DFT results

r²SCAN run on TiNi6Sb (P4/mmm) finished: central 80% width of the occupied Ni d PDOS = 3.05 eV